When trigonal S2 Se2 V1 W1 (space group P3m1, trigonal) (+2.4% biaxial strain in the (0001) plane, other dimensions held) is calculated with rev-vdW-DF2, the average DOS within approximately ±0.2 eV of the Fermi level is 0.335 states/eV per atom, the spin polarization near the Fermi level is -54.14 %, the largest on-site spin moment is 0.746 μ_B, the total energy per atom referenced to zero strain is 14.81 meV atom⁻¹ and the avg. in-plane stress (+ = tension) is 5.102 GPa.